Simulation summary

## one In atom on free-standing graphene with a six-atom hole (one ring) whose 6 rim atoms are replaced by O
HSE06+rVV10 on r2SCAN+rVV10 geometries results
remark: not checked against measurements; leaving the opening costs more
Eb for penetration through the sheet, from the landing site: 0.00 eV

## one Au atom on free-standing monolayer 1T-SnS2 with two S vacancies, one in each face and as close as they can be
HSE06+rVV10 on r2SCAN+rVV10 geometries results
remark: not checked against measurements; leaving the opening costs more
Eb for penetration through the sheet, from the landing site: 0.69 eV

## Sc/1H-WS₂ free-standing monolayer with a four-S vacancy cluster made of two adjacent empty columns (one Sc atom)
HSE06+rVV10 on r2SCAN+rVV10 geometries results
remark: not checked against measurements
Eb for penetration through the sheet, from the landing site: 3.12 eV

## Mo single atom + V_S(top) in free-standing 1T-SnS₂ monolayer
RPBE on r2SCAN+rVV10 geometries results
remark: not checked against measurements; from below, a trap on the path costs more to leave; the highest hop lies on one face, not in the crossing
energy barrier for penetration through the sheet from above, measured from the landing site: 1.35 eV
Eb(bottom→top) through the sheet, referenced to the landing site: 1.73 eV

## Rh/InSe monolayer with one upper-face Se monovacancy (one Rh atom, no substrate)
HSE06+rVV10 on r2SCAN+rVV10 geometries results
remark: not checked against measurements; a trap on the path costs more to leave; from below, a trap on the path costs more to leave; this method shows no barrier at that structure
Eb(bottom→top) through the sheet, referenced to the landing site: -0.02 eV

## one Ti atom on free-standing monolayer 1H-MoSe2 with O in place of one Se of the upper face
rev-vdW-DF2 on r2SCAN+rVV10 geometries results
remark: not checked against measurements; from below, a trap on the path costs more to leave; assumes that the spin changes freely
energy barrier for penetration through the sheet from above, measured from the landing site: 1.14 eV
Eb(bottom→top) through the sheet, referenced to the landing site: 0.15 eV

## one Ru atom on free-standing graphene with a divacancy whose 4 rim atoms are replaced by N
rev-vdW-DF2 on r2SCAN+rVV10 geometries results
remark: not checked against measurements; leaving the opening costs more
Eb for penetration through the sheet, from the landing site: 0.09 eV

## one Cu atom on free-standing monolayer h-BN with a single N vacancy
r2SCAN+rVV10 results
remark: not checked against measurements; leaving the opening costs more
energy barrier for penetration through the sheet from above, measured from the landing site: 2.18 eV
Eb(bottom→top) through the sheet, referenced to the landing site: 2.18 eV

## V/1H-MoS₂ free-standing monolayer with two adjacent top-face S monovacancies (one V atom)
HSE06+rVV10 on r2SCAN+rVV10 geometries results
remark: not checked against measurements; from below, a trap on the path costs more to leave
energy barrier for penetration through the sheet from above, measured from the landing site: 2.81 eV
Eb(bottom→top) through the sheet, referenced to the landing site: 1.77 eV

## one F atom on free-standing graphene with a six-atom hole (one ring) whose 6 rim atoms each carry one H
r2SCAN+rVV10 results
remark: r2SCAN+rVV10 missed the one such barrier measured; the top is no saddle, but the path's highest minimum; only between two bound sites, not for getting free
ΔE‡ for passage through the sheet (from the landing site): 0.00 eV

## Li adatom on free-standing DV-graphene
rev-vdW-DF2 on r2SCAN+rVV10 geometries results
remark: not checked against measurements
Eb for penetration through the sheet, from the landing site: 1.43 eV

## W (single atom) / free-standing pristine 1L 1H-MoS₂
HSE06+rVV10 on r2SCAN+rVV10 geometries results
remark: not checked against measurements; a trap on the path costs more to leave; assumes that the spin changes freely
Eb for penetration through the sheet, from the landing site: 1.10 eV

## one Fe atom on free-standing pristine monolayer 1T-PtSe2
rev-vdW-DF2 on r2SCAN+rVV10 geometries results
remark: not checked against measurements; may not be converged; a trap on the path costs more to leave
Eb for penetration through the sheet, from the landing site: 0.11 eV

## one Co atom on substrate-free monolayer 1H-WSe₂ with an isolated O_Se point defect in the top Se sublayer
HSE06+rVV10 on r2SCAN+rVV10 geometries results
remark: not checked against measurements; assumes that the spin changes freely
energy barrier for penetration through the sheet from above, measured from the landing site: 2.04 eV
Eb(bottom→top) through the sheet, referenced to the landing site: 1.69 eV
out-of-plane migration barrier through the layer, starting at the deepest site: 1.70 eV

## Cr/1H-WS₂ free-standing monolayer with two adjacent top-face S monovacancies (one Cr atom)
r2SCAN+rVV10 results
remark: not checked against measurements; assumes that the spin changes freely
energy barrier for penetration through the sheet from above, measured from the landing site: 3.68 eV
Eb(bottom→top) through the sheet, referenced to the landing site: 2.46 eV

## one Sc atom on a free-standing h-BN monolayer with a four-atom vacancy (one N atom plus its three nearest neighbors removed)
HSE06+rVV10 on r2SCAN+rVV10 geometries results
remark: not checked against measurements; leaving the opening costs more; this method shows no barrier at that structure
Eb for penetration through the sheet, from the landing site: -0.01 eV